Calculated properties

| Crystal | Space group | Functional | Compression modulus [GPa] |
|---|---|---|---|
| TiTa3 | No. 225 | r2SCAN meta-GGA | 169 |
| MgZnTeSe | No. 24 | r2SCAN+rVV10 | 51 |
| Ta3Zn3N | No. 227 | r2SCAN meta-GGA | 203 |
| Ti2WSi2 | P4/mbm | DFT (PBEsol) | 193 |
| Sb3Te2S | P-3m1 | r2SCAN+rVV10 | 31 |
| In2SbP | P-4m2 | r2SCAN+rVV10 | 56 |
| PdTe4 | No. 53 | r2SCAN+rVV10 | 41 |
| CsGaS2-mC16 | - | r2SCAN+rVV10 | 19 |
| PdTiTe2 | P21/c | r2SCAN+rVV10 | 33 |
| Ca16FeSi7O32 | No. 1 | r2SCAN meta-GGA | 108 |
| Sc2CrF9 | No. 164 | r2SCAN meta-GGA | 106 |
| ZrVAl | No. 38 | r2SCAN meta-GGA | 115 |
| Sc2CoAgSn2 | No. 11 | r2SCAN+rVV10 | 92 |
| Ti4N | No. 10 | r2SCAN meta-GGA | 149 |
| MnNi4 | No. 87 | r2SCAN meta-GGA | 188 |
| MgInGaS4 | No. 82 | r2SCAN meta-GGA | 39 |
| FeGa7Al24N32 | No. 8 | r2SCAN meta-GGA | 207 |
| Fe2NiB | No. 82 | r2SCAN meta-GGA | 217 |
| Ba3CdNb2O9 | No. 164 | r2SCAN meta-GGA | 141 |
| Hf3Te4 | No. 12 | DFT-LDA | 78 |
| ZnBeO2 | No. 33 | r2SCAN+rVV10 | 187 |
| K2InBi2 | C2/m | r2SCAN+rVV10 | 20 |
| NaSn2Te3 | No. 62 | r2SCAN+rVV10 | 31 |
| Mg3Rh3Ga | No. 107 | DFT-LDA | 108 |
| La2NiIr | No. 38 | r2SCAN meta-GGA | 75 |
| Hg3ZnSe4 | No. 121 | r2SCAN meta-GGA | 53 |
| TiMo2Si6 | No. 21 | r2SCAN meta-GGA | 195 |
| RhPd5 | No. 164 | r2SCAN+rVV10 | 195 |
| In2TeS2 | I41md | r2SCAN meta-GGA | 19 |
| Zr2PdGe | No. 11 | r2SCAN+rVV10 | 143 |
| TlFe(BO3)2 | No. 148 | r2SCAN+U | 166 |
| CaNi5 | No. 191 | r2SCAN meta-GGA | 139 |